Calculated properties

Q: What does r2SCAN give for the Zr-B pair (Zr_Al–B_Al) in wurtzite aluminum nitride (q = +1) (remark: such values missed their lab check)?
A: The initial-state N 1s binding-energy shift from the perfect crystal (one atom 3.3 Å from the defect's centre) is 0.98 eV and the initial-state N 1s binding-energy shift from the perfect crystal (one atom 3.5 Å from the defect's centre) is 0.71 eV.